First-principles data

crystal & symmetry & theory & remark & energy of mixing from CaO and CaTe in the Fm-3m structure [meV/atom] \\
\hline
Ca$_{4}$TeO$_{3}$ & Pm-3m, no. 221 & DFT-LDA & doubtful: it includes the strain energy of another functional's geometry & 718.5 \\